Calculated properties

optB88-vdW//rev-vdW-DF2 predicts that the reaction RhCp(CO)2* → RhCp(CO)* + CO* on Rh(211) precovered with 7.9 O per nm² (A = 1.78 nm²) (remark: the same calculation in rev-vdW-DF2 missed its lab check on clean surfaces' barriers; the layer rearranges into a higher form than its reference, and a lower one may exist; an adsorbate's ring lies on the surface, and has nearly left its metal; the barrier may be too high, as the path starts above the reactants' lowest state) has a forward activation barrier from the adsorbed reactant of 0.58 eV. optB88-vdW//rev-vdW-DF2 gives the reaction Al(C2H5)(Cp)* → Al(C2H5)* + (Cp)* on Al/Sc-terminated Al3Sc(111) (remark: the same calculation in rev-vdW-DF2 missed its lab check) a forward activation barrier from the adsorbed reactant of 0.17 eV. rev-vdW-DF2 predicts that the reaction CC(O)CCHO* → CC(O)CCO* + H* on Ir(100) (remark: this method missed its lab check) has a forward activation barrier from the adsorbed reactant of 1.06 eV. r2SCAN+rVV10//rev-vdW-DF2 gives the reaction Hf(NH3)I* → Hf(NH3)* + I* on Hf/N-terminated HfN(100) (remark: the same calculation in rev-vdW-DF2 missed its lab check; the top lies below the separated reactants or products) a forward activation barrier from the adsorbed reactant of 0.31 eV. r2SCAN+rVV10//rev-vdW-DF2 gives the reaction Al(CH3CH(CH2)CH3)2(Me-amd)* → Al(CH3CH(CH2)CH3)2* + Me-amd* on Al-terminated NiAl(100) (Me-amd: N,N'-dimethylacetamidinate) (remark: the same calculation in rev-vdW-DF2 missed its lab check) a forward activation barrier from the adsorbed reactant of 0.73 eV and a transition-state level on the energy profile, with the gas-phase reactant as zero of -2.63 eV. r2SCAN+rVV10//rev-vdW-DF2 gives AlF2(ads) → AlF(ads) + F(ads) on Al-terminated D023-ZrAl3(110) (remark: the same calculation in rev-vdW-DF2 missed its lab check) a forward activation barrier from the adsorbed reactant of 0.66 eV. optB88-vdW//rev-vdW-DF2 gives the reaction SiH3N(CH3)2* → SiH2N(CH3)2* + H* on Si-terminated Mo3Si(110) precovered with 8.9 Si per nm² (1.35 nm² cell) (remark: the same calculation in rev-vdW-DF2 missed its lab check on clean surfaces' barriers) a forward activation barrier from the adsorbed reactant of 0.53 eV and a transition-state level on the energy profile, with the gas-phase reactant as zero of -0.39 eV. optB88-vdW//rev-vdW-DF2 gives the reaction CH3C(CH3)CH3* → CH3C(CH2)CH3* + H* on Si-terminated tetragonal WSi2(112) precovered with 7.2 N per nm² (1.24 nm² cell) (remark: the same calculation in rev-vdW-DF2 missed its lab check on clean surfaces' barriers; the surface itself rearranges) a forward activation barrier from the adsorbed reactant of 1.65 eV, a reverse barrier referenced to the products adsorbed separately of 1.42 eV and a transition-state energy relative to that on the clean surface, both referenced to the gas phase of -0.27 eV.